At the DFT (LDA) level, a Ba_Ca⁰ center in ordered Ba0.5Sr0.25Ca0.25 [F-43m, no. 216] (supercell of 32 atoms) shows a density of states within about 0.4 eV of the Fermi level of 1.228 states/eV per atom.
According to PET-OMat-S (machine-learned potential), Fe6Co6NiPd intermetallic [Amm2, no. 38] has a transverse speed of sound in a polycrystal of 2.539 km/s and an elastic Debye temperature of 374.2 K.
At the MACE-MPA-0 (machine-learned potential) level, a neutral Ba interstitial in Ba2CaAu3Sn4 [P-4m2] (30-atom cell, from the pure elements) shows a formation energy of 0.82 eV.
At the DFT-r2SCAN level, a V_Cu⁰ center (site 3 of 5) in NiCu15 intermetallic [P-6m2, no. 187] (in the copper-rich limit, using a cell of 48 atoms) shows a formation energy of 1.33 eV.
At the r²SCAN+SOC level, the (100) surface plane of ZrIn2Ga intermetallic [I4/mmm, no. 139] (6.1 Å thin film) (remark: doubtful: it includes the strain energy of another functional's geometry) shows a surface energy of 1.30 J/m2.
According to r²SCAN+rVV10, a Ge_In center in Ca2Cu3InGa4 intermetallic [P-4m2, no. 115] (substitution level 1/4) has a substitution energy of -0.12 eV.
According to DFT-PBEsol, a neutral Sc vacancy in Na2LiScCl6 [R3] (40-atom cell) has a net spin moment of the cell of 3 μB and a largest spin moment on one atom of 0.455 μB.
At the r²SCAN+D3(BJ)-ATM level, Bi substituting for Te (site 4 of 5) in Pt5S2Se3Te5 [P3m1] (1 in 15) shows a substitution energy of 0.03 eV.